First-principles data

PBE0 gives V_In in bixbyite diindium trioxide a metastable transition level above valence band (0/-1) of 2.52 eV, a metastable transition level above valence band (-1/-2) of 2.73 eV and a metastable transition level above valence band (-2/-3) of 2.16 eV.

r²SCAN+U predicts that the NiCuF6 (01-12) surface (space group R-3, No. 148) (outermost layer half a plane of F, subsurface 2 F and CuNi, from the bulk band edges) has an electron affinity of 8.87 eV.

r²SCAN with HSE06 band edges gives Er vacancy in TbErAg2Se4 (space group Cmm2) (in the growth that favours it most) (remark: further charges may be stable) a formation energy with Fermi level in mid gap of 0.16 eV.

r²SCAN predicts that the FeSc2Si2 (20-1) surface (space group C2/m, No. 12) (outermost layer Sc, subsurface ScSi) has a surface energy of 1.28 J/m2.

r²SCAN gives the InPd2Sc2 (100) surface (space group P4/mbm, No. 127) (outermost layer half a plane of In, subsurface Pd) a work function of 4.12 eV.

r²SCAN with HSE06 band edges gives interstitial H in Mg2InSbN4 (space group Pmn21) a transition level above valence band (+1/0) of 2.21 eV and a transition level below conduction band (+1/0) of 0.03 eV.

r²SCAN predicts that the A15 Mo3Ge (110) surface (outermost layer half a plane of Ge, subsurface Mo) has a work function of 4.56 eV.

r²SCAN with HSE06 band edges gives Li_Ta in beta-trilithium tantalate an emission width at 300 K (hole capture at charge -4) of 0.70 eV.